First-principles data

At the transition-state theory on r²SCAN+rVV10 (no better than guessing on published processes) level, the initial uptake of RuO4 after the inhibitor pyrrole (100 Pa; a layer with a one-molecule gap in each cell wherever it stays) on bare TiN(100) versus amorphous Si3N4 with 4.3 NH2 and 4.3 NH per nm² (precursor at 10 Pa) (remark: this method missed its lab check on sticking probabilities; first steps on ideal surfaces, not a film's selectivity; one patch of a glass that a learned potential made; the limits are for a further step that takes 1 s or no time; the slab has a lower form; this approach missed its lab check on selectivity; uptake on Si3N4 is rough; uptake on TiN(100) may be too high) shows a lower bound of log10 of the TiN(100)-to-Si$_3$N$_4$ uptake-rate ratio at 150 °C of 7.5, a lower bound of log10 of the TiN(100)-to-Si$_3$N$_4$ uptake-rate ratio at 250 °C of 6.9, a lower bound of log10 of the TiN(100)-to-Si$_3$N$_4$ uptake-rate ratio at 350 °C of 6.4, an upper limit of the common logarithm of the ratio of the uptake rate on the (100) surface of TiN to that on Si$_3$N$_4$ at 150 °C of 10.4, an upper limit of the common logarithm of the ratio of the uptake rate on the (100) surface of TiN to that on Si$_3$N$_4$ at 250 °C of 9.2 and an upper limit of the common logarithm of the ratio of the uptake rate on the (100) surface of TiN to that on Si$_3$N$_4$ at 350 °C of 8.4.